Calculated properties

Cs2NaCmAt6 in Fm-3m by r2SCAN+rVV10 => energy of formation -1.39 eV per atom
monoclinic In₄BiTe₂ in C2/m by r2SCAN+rVV10 => energy of formation -0.16 eV per atom